First-principles data

Li₃Mn₈Al₅ (I4/mmm, no. 139) / DFT (r2SCAN) (remark: the magnetic order is undecided) / maximum local moment m_max 3.66 μB / μ0M 0.00 T / modulus of the electron spin polarization P(EF) 0.00 % / FM stabilisation energy against the most favourable competing order -3.5 meV per magnetic atom
TaNbIr8 (Amm2) / revTPSS / net magnetic moment μ 0.00 μ_B/atom
NbMoMn₄AlSn (P4/mmm, no. 123), (112) facet / r²SCAN+rVV10 / electron work function 4.48 eV
Cu₄WO₅ (I4, no. 79) / DFT (r2SCAN) / formation energy from the elements -1.19 eV atom⁻¹
Sn₂OS₃ (C2/m, no. 12) / r²SCAN+rVV10 / mass density 4.78 g/cc / cohesive energy 4.00 eV atom⁻¹
tetrairon nitride (Fe₄N) (P4̄m2, no. 115) / DFT (r2SCAN) / maximum local moment m_max 2.81 μB / μ0M 0.00 T / modulus of the electron spin polarization P(EF) 0.00 % / FM stabilisation energy against the most favourable competing order -44 meV per magnetic atom; vs experimental value: Fe4N (E2_1 cubic, Pm-3m): ordered moment = 2.98 μB (for Fe, 1a site); Fe4N (cubic, Pm-3m): saturation magnetisation = 1.89 T (298 K)
Zr₂TiO₆ (P2₁/c, no. 14) / DFT (r2SCAN) / formation energy from the elements -3.58 eV atom⁻¹
LuGa₃O₆ (R3̄m, no. 166) / DFT (r2SCAN) / mass density 7.22 g/cc / E_compound − E_competing phases 124 meV/atom / cohesive energy 5.42 eV atom⁻¹